Computed values

compound & symmetry & method & volume [Å³/atom] \\
\hline
rhombohedral BaSrMgPd & R3m, No. 160 & r2SCAN+SOC & 38.7 \\